optPBE-vdW gives Hf3NbO8 [Cmmm] (under uniaxial strain of +4.5% in the [010] direction) a calculated VBM–CBM gap of 0.00 eV. DFT-LDA predicts that Cd5ZnS2Te4 [Cm] has a calculated VBM–CBM gap of 0.30 eV. HSE predicts that anti-Ruddlesden–Popper Ca4As2O [I4/mmm] (+0.75% biaxial strain in the (100) plane) has a calculated VBM–CBM gap of 1.99 eV. PBEsol0 predicts that CaBi2S4 [I422] has a calculated VBM–CBM gap of 1.53 eV. HSE predicts that Sc4Ag2MgAl [R-3m] has a calculated VBM–CBM gap of 0.00 eV. HISS predicts that KGe6 [Cmcm] has a calculated VBM–CBM gap of 0.00 eV. GGA-PBEsol gives MgLa3Ce3Sn [P-4m2] a calculated VBM–CBM gap of 0.00 eV. GW (G0W0@HSE06) predicts that chalcopyrite-type CuPN2 has a calculated VBM–CBM gap of 3.40 eV. HISS predicts that ScRhSnAl4 [P4/mmm] (+1% biaxial (100) strain at constant perpendicular cell length) has a calculated VBM–CBM gap of 0.00 eV. HSE gives RbNaZnSe2 [C2/c] a calculated VBM–CBM gap of 2.82 eV. HSE predicts that SiO2 [P1] has a calculated VBM–CBM gap of 7.57 eV. In experiments on SiO2 (amorphous, fused silica), the band gap is 9.0 eV (298 K). GW (G0W0@r2SCAN) predicts that ramsdellite TiO2 [Pnma] (+1% biaxial strain in the (100) plane) has a calculated VBM–CBM gap of 4.07 eV. In experiments on unstrained TiO2 (phase not stated), the band gap is 3.2 eV (bulk). HSE gives LaPd4Zn [Cmmm] a calculated VBM–CBM gap of 0.00 eV. r²SCAN predicts that Mg2SnS4 [Fd-3m] has a calculated VBM–CBM gap of 0.99 eV. Experiment gives Mg2SnS4 (orthorhombic, Pnma) a band gap of 2.05 eV (approximate). PBE0 predicts that Zn4S3Te [R3m] (under an applied pressure of 6 GPa) has a calculated VBM–CBM gap of 2.01 eV. DFT-LDA predicts that Cs2SiF6 [Fm-3m] (same cell size and shape as Cs2RuF6) has a calculated VBM–CBM gap of 6.86 eV. r²SCAN gives Y3TaO7 [Cmcm] (-3% biaxial strain in the (010) plane, other dimensions held) a calculated VBM–CBM gap of 3.91 eV. GFN1-xTB (tight binding) predicts that InB6N4As3 [Imm2] (-2.4% biaxial strain in the (010) plane, other dimensions held) has a calculated VBM–CBM gap of 0.00 eV. rVV10 gives IrC4N2H4Br2 [Cmmm] (remark: doubtful: a missing or small moment may come from starting with too little spin, or none) a calculated VBM–CBM gap of 0.00 eV. HSE gives BaCaN4 [C2] a calculated VBM–CBM gap of 0.00 eV. HSE predicts that V9O17 [P-1] (+1.5% biaxial strain in the (001) plane, other dimensions held) (remark: doubtful: the cells may differ in a second way, such as a distortion that only some of them made, so their differences needn't come from the stated change) has a calculated VBM–CBM gap of 0.75 eV. HSE gives NaCd2InS4 [Amm2] a calculated VBM–CBM gap of 1.22 eV. HSE06+D3(BJ) gives CTe2 [Cmce] (under an applied pressure of 3 GPa) a calculated VBM–CBM gap of 0.00 eV. PBE0 gives Sr4Te3S [Pm-3m] a calculated VBM–CBM gap of 3.45 eV.